Simulation summary

SrCrNiP2 (space group I-4m2), neutral Cr vacancy, 25-atom cell, from the pure elements; DFT (PBEsol); defect formation energy 0.64 eV
tetragonal F6MgMnRb2 (space group P4/mmm), v_Rb[0], vs. pure elements, 30 atoms/cell; r2SCAN+rVV10 (remark: not the ground state); defect formation energy 4.01 eV
tetragonal Bi8Ca4Ni3 (space group P-4m2), v_Ca[0] (11-fold site), vs. pure elements, 30 atoms/cell; DFT-LDA (remark: doubtful: it includes the strain energy of another functional's geometry); defect formation energy 2.97 eV
tetragonal I4SeTl2 (space group I4/mmm), O_i[0], vs. pure elements, 28 atoms/cell; mBEEF (remark: doubtful: it includes the strain energy of another functional's geometry); defect formation energy -0.90 eV
trigonal Al5In3N6P2 (space group P3m1), In_i[0], vs. pure elements, 64 atoms/cell; HSE06 hybrid DFT (remark: doubtful: it includes the strain energy of another functional's geometry); defect formation energy 4.93 eV
tetragonal Hf5In (space group P4/mmm), v_In[0], In-rich limit, 24-atom supercell; PET-OMat-S (machine-learned potential); defect formation energy 1.84 eV
trigonal BaCaGa2Pt2 (space group P-3m1), Ca_Ga[0], vs. pure elements, 24 atoms/cell; DFT (PBEsol); defect formation energy 0.93 eV
tetragonal CaIr2Si2Sr (space group P4mm), Ca_Sr[0], vs. pure elements, 24 atoms/cell; r2SCAN-L (remark: doubtful: it includes the strain energy of another functional's geometry); defect formation energy -0.04 eV